| crystal | space group | theory | result |
|---|---|---|---|
| AuBrF2 | C2/m | r2SCAN+rVV10 | volume 19.4 Å³/atom |
| rhombohedral Sn2Ir3Ti2 | No. 160 | DFT-r2SCAN | Curie temperature 110 K; mean field temperature 133 K; Curie Weiss temperature 124 K; magnon bandwidth 221 meV |